DFT results

With DFT-PBEsol, we obtain for cation-codoped polar orthorhombic Hf0.5Zr0.5O2 containing Sr (6.25% of cation sites) and W (6.25% of cation sites) (0 GPa, Hf14Zr14Sr2W2O64 quasirandom supercell, single configuration, single domain, 1-axis on the long axis, 3-axis on the polarization vector as defined from cubic fluorite) (remark: not checked against measurements) a second-order elastic constant C11 of 319 GPa, a second-order elastic constant C22 of 355 GPa, a second-order elastic constant C33 of 345 GPa, a second-order elastic constant C23 of 122 GPa, a second-order elastic constant C13 of 104 GPa and a second-order elastic constant C12 of 128 GPa.
Calculations on the reaction I* + H* → HI(g) (recombinative desorption) at the two atoms of one dimer (Ge-I and Sn-H) on otherwise hydrogen-covered germanium (001)-(2×1) surface (A = 2.56 nm² per surface cell) with r2SCAN+rVV10 yield a zero-point energy correction to the activation energy of -0.03 eV and a zero-point correction to ΔE_rxn, to the separated products of -0.05 eV.
With r2SCAN+rVV10//rev-vdW-DF2, we obtain for Hf(NH)Br4* dissociation to Hf(NH)Br3* + Br* on the HfN(100) surface exposing both Hf and N (remark: the same calculation in rev-vdW-DF2 missed its lab check) an activation energy (Ea) relative to the adsorbed reactant state of 0.43 eV.
With DFT-PBEsol, we obtain for the band of the Hf-N stretch of NH2 bonded to Hf (one mode per cell) at the reacting site before the step N-HfCl2(NH2)* + NH3 → N-HfCl(NH2)2* + HCl (earlier: HfCl4 binds at N-H and loses Cl as HCl, then NH3 replaces the grafted group's Cl with NH2, releasing HCl) on β-Si3N4(0001) with 6.0 NH2 and 6.0 NH per nm² (1.5 nm² cell) (remark: not checked against measurements; less sure, as it couples to atoms that were held; rough, from few k-points) an IIR per cell (in-plane, x + y) of 220 km/mol.